1. ordered Hg<sub>0.5</sub>Zn<sub>0.5</sub>S<sub>0.5</sub>Se<sub>0.5</sub> (P3m1): ωB97X calculated E<sub>g</sub> (direct) 4.991 eV
2. In<sub>4</sub>As<sub>2</sub>NP (Cm), at 1 GPa: r²SCANh calculated E<sub>g</sub> (direct) 0.196 eV
3. Hf<sub>2</sub>N<sub>2</sub>Se (P6<sub>3</sub>/mmc), lattice fixed to that of Hf<sub>2</sub>N<sub>2</sub>S: HISS calculated E<sub>g</sub> (direct) 3.098 eV
4. Na3In2GaO6 (C2/m): LDA calculated E<sub>g</sub> (direct) 2.208 eV